First-principles data

DD-RSH-CAM + a hydrogenic model with r²SCAN's band mass gives interstitial Si in rhombohedral Bi2Te3 [R-3m] (remark: a lower state may be missing; spin-orbit coupling matters here, and is left out; this method missed its lab check) a transition level ε(2+/+) measured from the VBM of 0.70 eV, a transition level ε(2+/+) measured down from the CBM of 0.00 eV, a transition level ε(+/0) measured from the VBM of 0.70 eV and a transition level ε(+/0) measured down from the CBM of 0.00 eV. DFT-r2SCAN predicts that the point defect Au_Hf in ordered Hf0.5Zr0.5O2 [#7] (total spin moment of 1 μB in the 0 charge state and 0 μB in the -1 charge state) (remark: this method missed its lab check) has a transition level ε(0/-) measured from the VBM of 0.89 eV and a transition level ε(0/-) measured down from the CBM of 3.57 eV. HISS gives the point defect Ni_Y in bixbyite O3Y2 (on Y bonded to 6 O at 2.28 Å on average, magnetization 1 μB per cell at charge -2 and 0 μB per cell at charge -3, not the lowest-energy form at charge -3) (remark: it has rearranged away from the named sites; a lower electronic state was found; one charge would lose its carrier to a band; the host itself traps this carrier about as well; this method missed its lab check) a transition level ε(2-/3-) measured from the VBM of 6.61 eV and a transition level ε(2-/3-) measured down from the CBM of -0.19 eV. r²SCAN+rVV10 with HSE06 band edges + a hydrogenic model with r²SCAN's band mass predicts that the point defect Li_i in 3R-MoS2 (remark: a lower state may be missing) has a transition level ε(+/0) measured from the VBM of 1.35 eV and a transition level ε(+/0) measured down from the CBM of 0.08 eV. DFT-HSE06 gives the (N_O + N_O) complex in baddeleyite-type HfO2 (ground-state configuration in each charge state) (remark: the spin is unsure; its two charges lie on unlike sites or axes; not checked against measurements) a transition level ε(3+/2+) measured from the VBM of 2.09 eV, a dε(+3/+2)/dP, referenced to the VBM of -5 meV/GPa and a d(E_C − E_T)/dp, +3/+2 level of 5 meV/GPa. DD-r²SCAN gives the (Ca_Ga + Mn_Ga) complex in GaN (total spin moment of 3 μB in the 0 charge state and 4 μB in the -1 charge state) a transition level ε(0/-) measured from the VBM of 1.50 eV and a transition level ε(0/-) measured down from the CBM of 2.19 eV. DD-r²SCAN predicts that the (B_Be + B_Be) complex in bromellite (BeO) (ground-state configuration in each charge state) (remark: not checked against measurements) has a transition level ε(0/-) measured from the VBM of 8.83 eV, a dε(0/-1)/dP, referenced to the VBM of 37 meV/GPa and a d(E_C − E_T)/dp, 0/-1 level of 14 meV/GPa. DD-RSH-CAM predicts that vanadium incorporated on the W sublattice in O3W [#14] (remark: less sure for a partly filled d or f shell; this method missed its lab check) has a transition level ε(3+/2+) measured from the VBM of 1.34 eV and a transition level ε(3+/2+) measured down from the CBM of 2.52 eV. DD-r²SCAN predicts that Be on Al's site next to a vacancy of N in wurtzite AlN [P63mc] (net spin 1 μB at charge +1 and 0 μB at charge 0) has a transition level ε(+/0) measured from the VBM of 2.35 eV and a transition level ε(+/0) measured down from the CBM of 4.30 eV. HISS predicts that the point defect Re_Ti in rutile O2Ti [#136] (μ_tot(q = +1) = 2 μB, μ_tot(q = 0) = 3 μB, q = +1 in a metastable atomic configuration) (remark: depends on the cell's size; this method missed its lab check) has a transition level ε(+/0) measured from the VBM of 2.68 eV and a transition level ε(+/0) measured down from the CBM of 1.47 eV. DD-RSH-CAM + a hydrogenic model with r²SCAN's band mass predicts that Cd on Bi's site in BiSbTe3 [P2/m] (an ordered alloy) (remark: an unsure finite-size correction; spin-orbit coupling matters here, and is left out; this method missed its lab check) has a transition level ε(0/-) measured from the VBM of 0.00 eV and a transition level ε(0/-) measured down from the CBM of 0.47 eV. DFT-r2SCAN predicts that Mn on Al's site in rhombohedral LaAlO3 [R-3c] (net spin 4 μB at charge 0 and 5 μB at charge -1) (remark: this method missed its lab check) has a transition level ε(0/-) measured from the VBM of 3.12 eV and a transition level ε(0/-) measured down from the CBM of 1.27 eV. DFT-HSE06 predicts that the point defect Al_i in sinoite (N2OSi2) (remark: a lower state may be missing; the guest may have taken a host atom's site; a charge may not be stable; the host's gap may be too narrow; this method missed its lab check) has a transition level ε(-/2-) measured from the VBM of 5.30 eV and a transition level ε(-/2-) measured down from the CBM of 1.30 eV. DD-r²SCAN predicts that the (S_P + V_In) complex in InP (ground-state configuration in each charge state) (remark: the spin is unsure) has a transition level ε(0/-) measured from the VBM of 0.45 eV, a dε(0/-1)/dP, referenced to the VBM of -39 meV/GPa and a d(E_C − E_T)/dp, 0/-1 level of 126 meV/GPa. HISS gives the (C_O + H_i) complex in monoclinic Ga2O3 (on O bonded to 3 Ga at 1.91 Å on average, magnetization 1 μB per cell at charge +2 and 0 μB per cell at charge +1, not the lowest-energy form at charge +1) (remark: it has rearranged away from the named sites; one charge is never the lowest (negative U); this method missed its lab check) a transition level ε(2+/+) measured from the VBM of 2.65 eV and a transition level ε(2+/+) measured down from the CBM of 2.74 eV. rev-vdW-DF2 gives an adatom of Cu on free-standing monolayer 1T-PtSe2 (remark: at one charge the adatom has sunk in, nearly as a split interstitial; such values missed their lab check) a transition level ε(0/-) measured from the VBM of 1.15 eV, a transition level ε(0/-) measured down from the CBM of 0.15 eV and a CTL (0/-1) w.r.t. vacuum of -4.71 eV. HISS predicts that the (P_Si + V_Si) complex in zincblende Si0.5Ge0.5 [#216] (atomically ordered alloy, net magnetization 2 μB/cell (q = -1), 1 μB/cell (q = -2)) (remark: the same atoms are lower as another defect; the spin is unsure; this method missed its lab check) has a transition level ε(-/2-) measured from the VBM of 1.13 eV and a transition level ε(-/2-) measured down from the CBM of 0.22 eV. DD-r²SCAN gives the point defect Tc_Zr in monoclinic O2Zr (total spin moment of 1 μB in the -2 charge state and 2 μB in the -3 charge state) (remark: the spin is unsure; one charge is never the lowest (negative U)) a transition level ε(2-/3-) measured from the VBM of 5.45 eV and a transition level ε(2-/3-) measured down from the CBM of 0.56 eV. DD-RSH-CAM gives the point defect Ru_i in antimonselite (Sb2Se3) (remark: a lower state may be missing; less sure for a partly filled d or f shell; this method missed its lab check) a transition level ε(2+/2-) measured from the VBM of 1.04 eV and a transition level ε(2+/2-) measured down from the CBM of 0.33 eV. DD-r²SCAN predicts that the (Ge_Al + La_Al) complex in α-Al2O3 (ground-state configuration in each charge state) (remark: its two charges lie on unlike sites or axes; not checked against measurements) has a transition level ε(+/-) measured from the VBM of 7.07 eV, a dε(+1/-1)/dP, referenced to the VBM of 31 meV/GPa and a d(E_C − E_T)/dp, +1/-1 level of 20 meV/GPa. r²SCAN with HSE06 band edges gives the point defect Si_i in ordered In0.25Al0.75P [#215] (ordered alloy) (remark: a lower state may be missing; the guest may have taken a host atom's site; a charge may not be stable; the host's gap may be too narrow) a transition level ε(0/-) measured from the VBM of 2.36 eV and a transition level ε(0/-) measured down from the CBM of 0.04 eV. DFT-HSE06 gives interstitial Co in 2H-MoTe2 [P63/mmc] (remark: a lower state may be missing; less sure for a partly filled d or f shell; this method missed its lab check) a transition level ε(+/0) measured from the VBM of 0.35 eV, a transition level ε(+/0) measured down from the CBM of 0.86 eV, a transition level ε(0/-) measured from the VBM of 1.07 eV and a transition level ε(0/-) measured down from the CBM of 0.14 eV. DD-r²SCAN predicts that the (B_C + Mg_Si) complex in 4H-CSi (C(h) and Si(h) sites, total moment 0 μB at q = +3 and 1 μB at q = +2, metastable geometry at q = +2) (remark: it has rearranged away from the named sites; the same atoms are lower as another defect; one charge is never the lowest (negative U)) has a transition level ε(3+/2+) measured from the VBM of 0.22 eV and a transition level ε(3+/2+) measured down from the CBM of 3.28 eV. r²SCAN+rVV10 with HSE06 band edges gives interstitial Mg in Ge4SeS3 [P-1] (an ordered alloy) (remark: a lower state may be missing; the guest may have taken a host atom's site) a transition level ε(2+/0) measured from the VBM of 0.71 eV and a transition level ε(2+/0) measured down from the CBM of 0.91 eV.